Simulation summary

With r2SCAN, we obtain for the (11-20) face of TaNbC2 in P-6m2, No. 187 (t_film = 5.5 Å) a work function φ of 3.8 eV.
With r2SCAN, we obtain for the (100) face of BeCdSn2P4 in I-4, No. 82 (t_film = 11.3 Å) an avg. NN distance rNN of 2.323 angstrom, a z_max − z_min of the slab's atomic positions of 11.12 angstrom and a minimum distance between any two atoms of 2.169 angstrom.